Simulation summary

Task: estimate the GGA-PBEsol result for SrSn2Te3 (space group Immm).
Answer: shear sound speed (polycrystalline) 1.939 km s⁻¹ and Debye temperature from elastic wave velocities 200.2 K

Task: estimate the r²SCAN result for Cr2FePt9 (space group P4/mmm).
Answer: shear sound speed (polycrystalline) 2.318 km s⁻¹ and Debye temperature from elastic wave velocities 315.3 K